1. PtNi2Si3 (P4/mmm): RPA@r²SCAN heat of formation -0.12 eV atom⁻¹